First-principles data

Q: What does HSE06@PBE give for the zincblende cadmium sulfide (110) surface (10.3 Å thick)?
A: The ionization potential is 6.61 eV.
In experiments on CdS (phase not stated), the ionisation energy is 6.7 eV (single crystal, (110) face, 1x1 surface).